Within scalar-relativistic PBE0, the potassium–arsenic neutral-atom pair in isolation (lowest-energy state found, with respect to the isolated atoms) (remark: not checked against measurements) is found to have an interaction energy (0.2 Å apart) of 11518.7 eV, an interaction energy (0.25 Å apart) of 7032.4 eV, an interaction energy (0.3 Å apart) of 4556.3 eV, an interaction energy (0.35 Å apart) of 3121.0 eV, an interaction energy (0.4 Å apart) of 2241.1 eV and an interaction energy (0.45 Å apart) of 1641.8 eV. the hydrogen–carbon neutral-atom pair in isolation (lowest-energy state found, with respect to the isolated atoms) was studied in scalar-relativistic CCSD(T) (remark: not checked against measurements), where its interaction energy (0.05 Å apart) equals 1333.8 eV, its interaction energy (0.07 Å apart) equals 867.5 eV, its interaction energy (0.1 Å apart) equals 535.5 eV, its interaction energy (0.125 Å apart) equals 390.3 eV, its interaction energy (0.15 Å apart) equals 298.6 eV and its interaction energy (0.2 Å apart) equals 190.4 eV. Within scalar-relativistic r2SCAN, the xenon–bismuth neutral-atom pair in isolation (lowest-energy state found, with respect to the isolated atoms) (remark: not checked against measurements; lacks spin-orbit coupling, which matters here) is found to have an interaction energy (2 Å apart) of 11.51 eV, an interaction energy (2.2 Å apart) of 6.060 eV, an interaction energy (2.4 Å apart) of 3.369 eV, an interaction energy (2.6 Å apart) of 2.102 eV, an interaction energy (2.8 Å apart) of 1.486 eV and an interaction energy (3 Å apart) of 0.824 eV. the krypton–hafnium neutral-atom pair in isolation (lowest-energy state found, with respect to the isolated atoms) was studied in scalar-relativistic MP2 (remark: not checked against measurements; lacks spin-orbit coupling, which matters here), where its interaction energy (1.1 Å apart) equals 141.0 eV, its interaction energy (1.2 Å apart) equals 94.29 eV, its interaction energy (1.3 Å apart) equals 63.32 eV, its interaction energy (1.4 Å apart) equals 43.14 eV, its interaction energy (1.5 Å apart) equals 29.69 eV and its interaction energy (1.6 Å apart) equals 20.66 eV. the chromium–bismuth neutral-atom pair in isolation (lowest-energy state found, with respect to the isolated atoms) was studied in scalar-relativistic CCSD(T) (remark: not checked against measurements; lacks spin-orbit coupling, which matters here; less sure, as one determinant describes the pair poorly), where its interaction energy (1.2 Å apart) equals 90.17 eV. the helium–lead neutral-atom pair in isolation (lowest-energy state found, with respect to the isolated atoms) was studied in scalar-relativistic Hartree-Fock (remark: not checked against measurements; lacks spin-orbit coupling, which matters here), where its interaction energy (0.6 Å apart) equals 170.4 eV, its interaction energy (0.7 Å apart) equals 105.7 eV, its interaction energy (0.8 Å apart) equals 67.87 eV, its interaction energy (0.9 Å apart) equals 44.15 eV, its interaction energy (1 Å apart) equals 28.91 eV and its interaction energy (1.1 Å apart) equals 19.07 eV. the carbon–silicon neutral-atom pair in isolation (lowest-energy state found, with respect to the isolated atoms) was studied in scalar-relativistic PBE0 (remark: not checked against measurements), where its interaction energy (0.07 Å apart) equals 10889.5 eV, its interaction energy (0.1 Å apart) equals 6465.4 eV, its interaction energy (0.125 Å apart) equals 4543.1 eV, its interaction energy (0.15 Å apart) equals 3358.2 eV, its interaction energy (0.2 Å apart) equals 2039.2 eV and its interaction energy (0.25 Å apart) equals 1344.3 eV. the boron–sodium neutral-atom pair in isolation (lowest-energy state found, with respect to the isolated atoms) was studied in scalar-relativistic MP2 (remark: not checked against measurements), where its interaction energy (0.05 Å apart) equals 11364.7 eV, its interaction energy (0.07 Å apart) equals 7280.3 eV, its interaction energy (0.1 Å apart) equals 4361.1 eV, its interaction energy (0.125 Å apart) equals 3069.7 eV, its interaction energy (0.15 Å apart) equals 2257.1 eV and its interaction energy (0.2 Å apart) equals 1343.3 eV. the gallium–molybdenum neutral-atom pair in isolation (lowest-energy state found, with respect to the isolated atoms) was studied in scalar-relativistic PBE0 (remark: not checked against measurements), where its interaction energy (0.3 Å apart) equals 8271.0 eV, its interaction energy (0.35 Å apart) equals 5571.2 eV, its interaction energy (0.4 Å apart) equals 3852.6 eV, its interaction energy (0.45 Å apart) equals 2757.9 eV, its interaction energy (0.5 Å apart) equals 2036.3 eV and its interaction energy (0.6 Å apart) equals 1080.1 eV. the argon–gallium neutral-atom pair in isolation (lowest-energy state found, with respect to the isolated atoms) was studied in scalar-relativistic LDA (remark: not checked against measurements), where its interaction energy (3 Å apart) equals -0.100 eV and its interaction energy (3.25 Å apart) equals -0.095 eV. Within scalar-relativistic PBE0, the hydrogen–zinc neutral-atom pair in isolation (lowest-energy state found, with respect to the isolated atoms) (remark: not checked against measurements) is found to have an interaction energy (0.6 Å apart) of 36.31 eV, an interaction energy (0.7 Å apart) of 21.55 eV, an interaction energy (0.8 Å apart) of 12.79 eV, an interaction energy (0.9 Å apart) of 7.352 eV, an interaction energy (1 Å apart) of 3.925 eV and an interaction energy (1.1 Å apart) of 1.776 eV. the boron–xenon neutral-atom pair in isolation (lowest-energy state found, with respect to the isolated atoms) was studied in scalar-relativistic PBE0 (remark: not checked against measurements), where its interaction energy (1.6 Å apart) equals 6.616 eV, its interaction energy (1.8 Å apart) equals 3.141 eV, its interaction energy (2 Å apart) equals 1.508 eV, its interaction energy (2.2 Å apart) equals 0.708 eV, its interaction energy (2.4 Å apart) equals 0.307 eV and its interaction energy (2.6 Å apart) equals 0.110 eV. an isolated pair of neutral O and W atoms (lowest electronic state found, relative to the separate atoms) was studied in scalar-relativistic LDA (remark: not checked against measurements; lacks spin-orbit coupling, which matters here), where its interaction energy (0.8 Å apart) equals 141.6 eV, its interaction energy (0.9 Å apart) equals 77.78 eV, its interaction energy (1 Å apart) equals 41.36 eV, its interaction energy (1.1 Å apart) equals 19.42 eV, its interaction energy (1.2 Å apart) equals 6.199 eV and its interaction energy (1.3 Å apart) equals -1.657 eV. the vanadium–gallium neutral-atom pair in isolation (lowest-energy state found, with respect to the isolated atoms) was studied in scalar-relativistic r2SCAN (remark: not checked against measurements), where its interaction energy (0.6 Å apart) equals 640.9 eV, its interaction energy (0.7 Å apart) equals 374.0 eV and its interaction energy (0.8 Å apart) equals 232.5 eV. the scandium–xenon neutral-atom pair in isolation (lowest-energy state found, with respect to the isolated atoms) was studied in scalar-relativistic LDA (remark: not checked against measurements), where its interaction energy (2 Å apart) equals 4.829 eV, its interaction energy (2.2 Å apart) equals 2.131 eV, its interaction energy (2.4 Å apart) equals 0.878 eV, its interaction energy (2.6 Å apart) equals 0.329 eV, its interaction energy (2.8 Å apart) equals 0.100 eV and its interaction energy (3 Å apart) equals 0.004 eV. the vanadium–lanthanum neutral-atom pair in isolation (lowest-energy state found, with respect to the isolated atoms) was studied in scalar-relativistic CCSD(T) (remark: not checked against measurements), where its interaction energy (0.4 Å apart) equals 3867.8 eV, its interaction energy (0.45 Å apart) equals 2784.3 eV, its interaction energy (0.5 Å apart) equals 2001.8 eV, its interaction energy (0.6 Å apart) equals 1077.8 eV, its interaction energy (0.7 Å apart) equals 630.2 eV and its interaction energy (0.8 Å apart) equals 394.1 eV. Within scalar-relativistic CCSD(T), the boron–tin neutral-atom pair in isolation (lowest-energy state found, with respect to the isolated atoms) (remark: not checked against measurements) is found to have an interaction energy (0.9 Å apart) of 72.39 eV, an interaction energy (1 Å apart) of 46.99 eV, an interaction energy (1.1 Å apart) of 30.85 eV, an interaction energy (1.2 Å apart) of 20.10 eV, an interaction energy (1.3 Å apart) of 12.70 eV and an interaction energy (1.4 Å apart) of 7.537 eV. an isolated pair of neutral P and Hg atoms (lowest electronic state found, relative to the separate atoms) was studied in scalar-relativistic ωB97M-V (remark: not checked against measurements), where its interaction energy (1.2 Å apart) equals 56.37 eV, its interaction energy (1.3 Å apart) equals 36.71 eV, its interaction energy (1.4 Å apart) equals 23.94 eV, its interaction energy (1.5 Å apart) equals 15.52 eV, its interaction energy (1.6 Å apart) equals 9.942 eV and its interaction energy (1.8 Å apart) equals 3.876 eV. Within scalar-relativistic ωB97M-V, the phosphorus–tin neutral-atom pair in isolation (lowest-energy state found, with respect to the isolated atoms) (remark: not checked against measurements) is found to have an interaction energy (1.2 Å apart) of 50.93 eV, an interaction energy (1.3 Å apart) of 33.59 eV, an interaction energy (1.4 Å apart) of 21.61 eV, an interaction energy (1.5 Å apart) of 13.23 eV, an interaction energy (1.6 Å apart) of 7.415 eV and an interaction energy (1.8 Å apart) of 0.829 eV. an isolated pair of neutral B and Hg atoms (lowest electronic state found, relative to the separate atoms) was studied in scalar-relativistic Hartree-Fock (remark: not checked against measurements), where its interaction energy (0.5 Å apart) equals 657.1 eV, its interaction energy (0.6 Å apart) equals 380.1 eV, its interaction energy (0.7 Å apart) equals 224.3 eV, its interaction energy (0.8 Å apart) equals 134.0 eV, its interaction energy (0.9 Å apart) equals 82.21 eV and its interaction energy (1 Å apart) equals 51.96 eV. the magnesium–thallium neutral-atom pair in isolation (lowest-energy state found, with respect to the isolated atoms) was studied in scalar-relativistic CCSD(T) (remark: not checked against measurements; lacks spin-orbit coupling, which matters here), where its interaction energy (0.9 Å apart) equals 200.7 eV, its interaction energy (1 Å apart) equals 129.0 eV, its interaction energy (1.1 Å apart) equals 83.30 eV, its interaction energy (1.2 Å apart) equals 54.77 eV, its interaction energy (1.3 Å apart) equals 36.77 eV and its interaction energy (1.4 Å apart) equals 25.17 eV. the rhodium–silver neutral-atom pair in isolation (lowest-energy state found, with respect to the isolated atoms) was studied in scalar-relativistic ωB97M-V (remark: not checked against measurements), where its interaction energy (0.35 Å apart) equals 8365.0 eV, its interaction energy (0.4 Å apart) equals 5731.1 eV, its interaction energy (0.45 Å apart) equals 4096.7 eV, its interaction energy (0.5 Å apart) equals 3028.2 eV, its interaction energy (0.6 Å apart) equals 1728.6 eV and its interaction energy (0.7 Å apart) equals 993.4 eV. Within scalar-relativistic ωB97M-V, a single gas-phase pair of neutral Sc atoms (lowest-energy state found, with respect to the isolated atoms) (remark: not checked against measurements) is found to have an interaction energy (0.2 Å apart) of 8485.2 eV, an interaction energy (0.25 Å apart) of 5377.8 eV, an interaction energy (0.3 Å apart) of 3533.7 eV, an interaction energy (0.35 Å apart) of 2411.4 eV, an interaction energy (0.4 Å apart) of 1689.1 eV and an interaction energy (0.45 Å apart) of 1218.5 eV. the argon–indium neutral-atom pair in isolation (lowest-energy state found, with respect to the isolated atoms) was studied in scalar-relativistic ωB97M-V (remark: not checked against measurements), where its interaction energy (0.25 Å apart) equals 9234.1 eV, its interaction energy (0.3 Å apart) equals 6171.4 eV, its interaction energy (0.35 Å apart) equals 4197.4 eV, its interaction energy (0.4 Å apart) equals 2942.9 eV, its interaction energy (0.45 Å apart) equals 2134.1 eV and its interaction energy (0.5 Å apart) equals 1590.7 eV.